Calculated properties

Crystal; Case; Functional; Newly formed Si–H bond distance in the product state [Å]
silicon (100) surface in the 2×1 reconstruction with one hydrogen atom at each end of every dimer; "etch step H(g) → H (on the site's neighbour Si), with the surface's Si-Si parted (the first reaction of H• near the Sn-Si back bond of (*Si)2(*SiH)SnH; Sn in place of the reacting Si atom), 1.18 nm² supercell"; r2SCAN+rVV10; 1.51